CH$_3$CH$_2$OH* → CH$_2$CH$_2$OH* + H* on acac-precovered Ru(0001) (2.5 acac/nm²), 1.59 nm² cell, acac: acetylacetonate | optB88-vdW//rev-vdW-DF2 (remark: the same calculation in rev-vdW-DF2 missed its lab check on clean surfaces' barriers; the clean surface's cell may differ in width) | energy of the transition state less that on the clean surface, both relative to the gas -0.04 eV